r2SCAN gives the (010) face of Fe2CoNi3 (Cmmm) (t_film = 5.2 Å) (remark: doubtful) a near-E_F spin polarization of -72.65 %.

PBEsol predicts that the (11-20) surface of SrCoGe2 (R-3m) (6.0 Å film) (remark: doubtful) has a near-E_F spin polarization of -24.95 % and a maximum spin magnetic moment on a single atom of 0.535 Bohr magnetons.

r2SCAN gives a neutral vacancy on the Ni sublattice (next to 4 Mo and 8 Pt) in MoPt4Ni3 (C2/m) (32-atom host supercell) (remark: doubtful: the cells may be in different spin or electronic states, so their differences needn't come from the stated change) a near-E_F spin polarization of -38.66 % and a total spin moment m_s of the cell of 9.669 Bohr magnetons.

HSE06 predicts that Cu substituting for Pd (site 3 of 4) in Pd9NiIn2 (P4/mmm) (1/18 substitution) (remark: doubtful) has a near-E_F spin polarization of -29.33 %, a total spin moment m_s of the cell of 4.066 Bohr magnetons and a maximum spin magnetic moment on a single atom of 1.071 Bohr magnetons.

r2SCAN predicts that a thin (110)-oriented layer of MnAu8Cu2 (thickness ≈ 8 Å, indices referred to the ordered cell, Pd substituted for the outermost Au) (remark: doubtful) has a near-E_F spin polarization of -7.07 %.

PBEsol gives B substituting for P in CePdP (P6_3/mmc) (1/8 substitution) (remark: doubtful: the average over energy may be far from the value at the Fermi level itself, and can even change the other way) a near-E_F spin polarization of 54.13 %.

r2SCAN+D3(BJ)-ATM predicts that a neutral native F interstitial in Rb2OsF6 (Fm-3m) (36-atom host supercell) has a near-E_F spin polarization of -95.92 %, a total spin moment m_s of the cell of 7 Bohr magnetons and a maximum spin magnetic moment on a single atom of 1.269 Bohr magnetons.

BLYP predicts that Mn substituting for Cu in MgCu4Bi (F-43m) (1/16 substitution) has a near-E_F spin polarization of -8.81 %, a total spin moment m_s of the cell of 3.79 Bohr magnetons and a maximum spin magnetic moment on a single atom of 3.699 Bohr magnetons.